{"compound": "SrCo2Ga2B", "space_group": "P4/mmm", "method": "r2SCAN", "electrons per atom (filled shells, Co 3d)": 7.9, "band centre from the Fermi level (filled shells, Co 3d) [eV]": -1.93, "electrons per atom (filled shells, Ga 4s)": 1.3, "band centre from the Fermi level (filled shells, Ga 4s) [eV]": -6.35, "electrons per atom (filled shells, Ga 4p)": 2.4, "band centre from the Fermi level (filled shells, Ga 4p) [eV]": -2.59}
{"compound": "orthorhombic Na2AgHgCl5", "space_group": "Cmc2_1", "method": "r2SCAN+rVV10", "electrons per atom (filled shells, Ag 4d)": 9.9, "band centre from the valence band top (filled shells, Ag 4d) [eV]": -1.64, "electrons per atom (filled shells, Hg 5d)": 10, "band centre from the valence band top (filled shells, Hg 5d) [eV]": -5.76, "electrons per atom (filled shells, Cl 3p)": 5.7, "band centre from the valence band top (filled shells, Cl 3p) [eV]": -2.33}
{"compound": "ZnPdF5", "space_group": "C2/c", "method": "r2SCAN", "energy of formation [eV per atom]": -1.89}
{"compound": "orthorhombic Nb6Mo5Zn", "space_group": "Immm", "method": "r2SCAN", "states at the Fermi level [per eV per atom]": 0.60}
{"compound": "monoclinic PbCr5Se8", "space_group": "C2/m", "method": "r2SCAN", "field gradient Vzz (Pb) [×10²¹ V/m²]": -63.9, "field gradient's asymmetry (Pb)": 0.37}
{"compound": "trigonal Nb3CrGa2C2", "space_group": "P3m1", "method": "r2SCAN", "energy of formation [eV per atom]": -0.46}
{"compound": "tetragonal Mg4IrIn3", "space_group": "P4/mmm", "method": "r2SCAN", "absorption of a small sphere in water (400 to 700 nm) [μm²/μm³]": 11, "absorption of a small sphere in water (700 to 1350 nm) [μm²/μm³]": 2.3}
{"compound": "BaCa4", "space_group": "Immm", "method": "r2SCAN", "volume [Å³ per atom]": 48.1}
{"compound": "Fr2RbTaPo4", "space_group": "I-42m", "method": "r2SCAN+rVV10", "electron mass (in the ab plane) [m_e]": 0.86, "electron mass (along c) [m_e]": 0.96}
{"compound": "trigonal SrPbCr2O8", "space_group": "P-3m1", "method": "r2SCAN", "distance to the next valence band [eV]": 0.58}
{"compound": "SrRhCu2Ga4", "space_group": "R-3m", "method": "r2SCAN", "quadrupole coupling size (Cu) [MHz]": 4.07, "highest NQR line (Cu) [MHz]": 2.04}
{"compound": "monoclinic Cs3PmAc2Te6", "space_group": "C2/m", "method": "r2SCAN+rVV10", "energy of formation [eV per atom]": -1.74}
{"compound": "rock salt YN", "space_group": "Fm-3m", "method": "r2SCAN shifted to the HSE06 gap", "refractive index at long wavelengths": 2.87, "electronic permittivity": 8.24, "refractive index at 589 nm": 3.07, "onset of direct absorption at 1 per μm [eV]": 1.56, "calculated onset above band gap [eV]": 0.46, "onset of direct absorption at 10 per μm [eV]": 1.69}
{"compound": "Y12Co6Pd", "space_group": "Im-3", "method": "r2SCAN", "plasma frequency [eV]": 1.61, "rms Fermi velocity [×10⁵ m/s]": 1.71, "resistivity times mean free path [×10⁻¹⁶ Ω m²]": 36.4, "spin polarisation of current [%]": -5}
{"compound": "Y2Ga2Al", "space_group": "P4/mbm", "method": "r2SCAN", "mean Bader charge (Y) [e]": 1.54, "mean Bader charge (Ga) [e]": -1.56, "mean Bader charge (Al) [e]": 0.05}
{"compound": "triclinic CuMoF6", "space_group": "P-1", "method": "r2SCAN+U", "elastic constant (C45) [GPa]": -12.7, "elastic constant (C46) [GPa]": -7.0, "elastic constant (C56) [GPa]": 18.4}